* ordered BeTe0.5Se0.5 (space group P-4m2): PBE+D3(BJ) electron band mass 0.33 mₑ
* HfZrCN (space group R3m), (11-20) surface, 6.5 Å film: PBEsol workfunction 3.42 eV
* BiSbSeTe2 (space group P1), V_Te^0 center (site 3 of 4), 30-atom cell, from the pure elements: PBE (remark: doubtful: it includes the strain energy of another functional's geometry) energy of formation 1.13 eV
* Ga2NP (space group P-4m2): PBE+D3 V/N 16.0 A^3/atom
* LaRhSi3 (space group I4mm): PBEsol electronic density of states near the Fermi level (within about 0.4 eV) 0.337 states/eV per atom
* ClIn, slab model of the (001) surface, about 9 Å thick: LDA theoretical minimum vertical band gap 1.698 eV
* fluorite-type AuGa2, (111)-oriented surface, 14.3 Å film: PBEsol workfunction 4.30 eV
* ordered Sn0.3Ge0.7 (space group Cm): LDA ΔHf 0.05 eV/atom
* InGaAs2 (space group P3m1), (11-20) surface, 6.3 Å film: HSE03 valence band maximum below the vacuum level 5.53 eV
* ordered Mg0.5Cd0.25Zn0.25O (space group Pm): r²SCAN electron band mass 0.28 mₑ
* ordered Al0.5In1.5PO5 (space group P1): r2SCAN+rVV10 (remark: doubtful: it includes the strain energy of another functional's geometry) ΔHf -2.32 eV/atom
* Ag3In4 (space group Amm2): r²SCAN ΔHf 0.00 eV/atom
* AlO3Sc (space group R3c), (11-20)-oriented surface, 10.2 Å film: PBE theoretical minimum vertical band gap 3.860 eV
* S3TaTeW (space group P3m1), S_i^0 center, 24-atom cell, from the pure elements: r2SCAN+rVV10 energy of formation 3.48 eV
* ordered SrZr0.5Ti0.5O3 (space group I4/m), Bi_Zr center, 1 in 4: PBEsol unit-cell edge length a 5.627 Å, unit-cell parameter c 8.138 Å, average distance from the impurity site to the 6 nearest atoms 2.179 Å, lattice volume change on a per-atom basis 1.625 %
* Au2Th (space group P6/mmm), He_i^0 center, 36-atom cell: PBEsol electronic density of states near the Fermi level (within about 0.4 eV) 0.668 states/eV per atom
* AsO10PSb2 (space group C2), Bi_Sb center, 1 in 4: PBE (remark: doubtful) theoretical largest energy gap near the Fermi level 1.438 eV, theoretical energy separation between the highest filled and lowest empty states 1.438 eV
* Sb2Te3 (space group R-3m), V_Sb^0 center, 35-atom cell: PBE+D3(BJ) average outward relaxation of the first-neighbor shell around the defect -0.073 Å, maximum host-atom displacement Δr_max 0.148 Å
* Al3GaO6 (space group Cm), N substituting for O (site 3 of 6), 1 in 24: WC (remark: doubtful: it includes the strain energy of another functional's geometry) substitution energy E_sub 5.23 eV
* PdSSe (space group P2_1/c), Se_Pd^0 center (site 1 of 2), 24-atom cell, from the pure elements: r²SCAN (remark: doubtful: it includes the strain energy of another functional's geometry) energy of formation 1.80 eV
* Mo, Pb_Mo center, 6.25% Pb: PBE unit-cell edge length a 3.191 Å, average distance from the impurity site to the 8 nearest atoms 2.838 Å, lattice volume change on a per-atom basis 2.826 %
* lonsdaleite Ge, (0001)-oriented surface, 16.7 Å film, hydrogen-capped: rSCAN (remark: doubtful: it includes the strain energy of another functional's geometry) surface energy referenced to the bulk and molecular H2 0.267 J m⁻²
* BiSbBr6 (space group R3): optB88-vdW theoretical energy gap 2.34 eV
* ordered Ga0.5Al0.5N (space group P3m1), (11-20)-oriented surface, 9.4 Å film: HSE06@PBE theoretical minimum vertical band gap 3.719 eV